PBEsol gives the neutral H interstitial (H_i) in Zr2S3 (space group R-3, #148) (supercell size: 40 atoms, chemical potential limit: Zr-rich) an E_f of 0.42 eV.
PBEsol predicts that a neutral W vacancy (V_W) (site 6 of 6) in ordered Hf0.5Ti0.5W7 (space group Cmmm, #65) (32-atom supercell, referenced to the pure elements) has an E_f of 3.61 eV.
revTPSS gives a neutral P vacancy (V_P) in NaGeP (space group P6_3mc, #186) (24-atom supercell, referenced to the pure elements) (remark: doubtful: it includes the strain energy of another functional's geometry) an E_f of 1.77 eV.
PBEsol predicts that neutral As on the P site (As_P) (site 1 of 3) in In7NP3As3 (space group Imm2, #44) (28-atom supercell, referenced to the pure elements) has an E_f of 0.07 eV.
PBEsol gives a neutral Pd vacancy in Sr2Pd4Zn5 (space group Fmmm) (33-atom cell, from the pure elements) an E_f of 1.63 eV.
HSE06 predicts that a neutral C vacancy (V_C) (site 4 of 5) in HfZr3WC5 (space group R3m, #160) (30-atom supercell, referenced to the pure elements) (remark: doubtful: it includes the strain energy of another functional's geometry) has an E_f of -0.56 eV.
MS0 predicts that neutral Sb on the Te site (Sb_Te) in Sb4Te2S (space group R-3m, #166) (28-atom supercell, referenced to the pure elements) (remark: doubtful: it includes the strain energy of another functional's geometry) has an E_f of 0.32 eV.
HSE06 gives a neutral O vacancy (Vac_O) (site 3 of 4) in Cs2V5O13 (space group I4mm, #107) (40-atom supercell, referenced to the pure elements) (remark: doubtful: it includes the strain energy of another functional's geometry) an E_f of 3.26 eV.
r2SCAN gives neutral Fe on the Ir site (Fe_Ir) in FeIr4Co3 (space group I4/mmm, #139) (32-atom supercell, referenced to the pure elements) an E_f of -0.38 eV.
PBEsol gives a neutral Sr vacancy (V_Sr) in SrPbCdO2Cl2 (space group Cm, #8) (28-atom supercell, referenced to the pure elements) an E_f of 8.25 eV.
SevenNet-0 (machine-learned potential) gives neutral S on the Te site (S_Te) in a sheet of ordered GaTe0.5S0.5 (32-atom supercell, referenced to the pure elements) an E_f of -0.49 eV.
r2SCAN predicts that a neutral Sc vacancy (V_Sc) in ScNiNO (space group Pmmm, #47) (32-atom supercell, referenced to the pure elements) has an E_f of 9.72 eV.
r2SCAN gives a neutral Cu vacancy (V_Cu) (next to 6 Cu and 6 Pt) in Pt7Cu5 (space group Pmm2, #25) (supercell size: 36 atoms, chemical potential limit: Cu-rich) an E_f of 1.10 eV.
r²SCAN+SOC gives a neutral Pd-on-Pt antisite in PtPdCu6 (space group P4/mmm) (32-atom cell, from the pure elements) (remark: doubtful: it includes the strain energy of another functional's geometry) an E_f of 0.16 eV.
r²SCAN+SOC gives a neutral W vacancy (V_W) (next to 4 Mo and 4 W) in W5Mo2 (space group R-3m, #166) (supercell size: 28 atoms, chemical potential limit: W-rich) (remark: doubtful: it includes the strain energy of another functional's geometry) an E_f of 3.46 eV.
PBEsol gives a neutral Sn vacancy in a sheet of SnPtS2Se2 (36-atom cell, from the pure elements) an E_f of 3.04 eV.
PBEsol gives a neutral S vacancy (V_S) (site 2 of 2) in CsNa2CuS2 (space group I4mm, #107) (30-atom supercell, referenced to the pure elements) an E_f of 3.63 eV.
PET-OMat-S (machine-learned potential) gives a neutral O vacancy (V_O) in LiO (lithium peroxide) (space group P4_2/mnm, #136) (supercell size: 32 atoms, chemical potential limit: Li-rich) an E_f of -2.10 eV.
r²SCAN+SOC predicts that neutral In on the Ag site (In_Ag) in ScAg2In (space group Fm-3m, #225) (64-atom supercell, referenced to the pure elements) (remark: doubtful) has an E_f of 0.15 eV.
r2SCAN predicts that neutral Nb on the Pd site (Nb_Pd) in NbFe4Pd (space group F-43m, #216) (24-atom supercell, referenced to the pure elements) has an E_f of 0.51 eV.
PET-OMAD-S (machine-learned potential) gives the neutral Kr interstitial (Kr_i) in La2Pd6BSn (space group C2/m, #12) (30-atom supercell, referenced to the pure elements) an E_f of 3.71 eV.
PBEsol predicts that a neutral Fe vacancy (V_Fe) in LuFe2Si2 (space group I4/mmm, #139) (25-atom supercell, referenced to the pure elements) has an E_f of 1.67 eV.
HSE06 predicts that a neutral Cu interstitial in CaY2Cu6 (space group P6/mmm) (27-atom cell, from the pure elements) (remark: doubtful: it includes the strain energy of another functional's geometry) has an E_f of 0.72 eV.
PET-OMat-S (machine-learned potential) gives a neutral Ga vacancy (V_Ga) (site 2 of 3) in Sr2Rh3PtGa4 (space group P-4m2, #115) (30-atom supercell, referenced to the pure elements) an E_f of 1.98 eV.